Simulation summary

Compound	Symmetry	Theory	abs. cross section per particle volume (small sphere in water, 400–700 nm) [μm²/μm³]	abs. cross section per particle volume (small sphere in water, 700–1350 nm) [μm²/μm³]
As₁₀Te₃	R3̄m, no. 166	r²SCAN+rVV10	7.0	2.3